Within non-spin-polarized r²SCAN+rVV10//rev-vdW-DF2, the reaction CHNH2* → NH2* + CH* on Al3Ta(110) (remark: the same calculation in rev-vdW-DF2 missed its lab check; these minima needn't be the lowest) is found to have a forward barrier from the local minimum just before the transition state of 0.727 eV and a reverse barrier from the local minimum just after the transition state of 1.788 eV.

atomic F adsorbed on Mo/N-terminated β-Mo2N(001) was studied in optB88-vdW//rev-vdW-DF2 (remark: the same calculation in rev-vdW-DF2 missed its lab check on binding energies), where its harmonic free energy of adsorption at 10 Pa (200 °C) equals -4.32 eV, its harmonic free energy of adsorption at 10 Pa (300 °C) equals -4.11 eV and its harmonic free energy of adsorption at 10 Pa (400 °C) equals -3.91 eV.

C at the Ru(0001)/TiN(111) coincidence interface with N-terminated TiN (substituting for Ru 1.7 Å from the interface plane, one solute atom per 1.01 nm², matched at 16:13 surface cells, rotated by 13.9°, TiN strained by 0.3% and 0.3%) was studied in r2SCAN (remark: not checked against measurements; an idealized interface, with no sites tried inside the TiN; the solute relaxes over 1 Å off that site), where its segregation energy from an interstitial site in bulk Ru (negative if bound) equals -0.25 eV.

gaseous AlF(NH2)2 (name: diamidofluoroaluminium) was studied in PBE0-D3(BJ)//ωB97X-D3(BJ) (remark: not checked against measurements; the ion is at best metastable), where its adiabatic electron affinity equals -0.08 eV and its anion vertical detachment energy equals 0.78 eV.